Simulation summary

Q: What does DFT (LDA) give for Ga5NP3As (space group Imm2, No. 44)?
A: The reciprocal of the direction-averaged inverse hole effective mass is 0.144 mₑ.

Q: What does DFT-PBEsol give for Ba2AsCl (space group R-3m, No. 166) (remark: doubtful)?
A: The reciprocal of the direction-averaged inverse hole effective mass is 1.160 mₑ.

Q: What does TASK give for Al2PAs (space group R3m)?
A: The reciprocal of the direction-averaged inverse hole effective mass is 0.333 mₑ.

Q: What does optB88-vdW give for NaSbO2 (space group C2/c)?
A: The reciprocal of the direction-averaged inverse hole effective mass is 0.955 mₑ.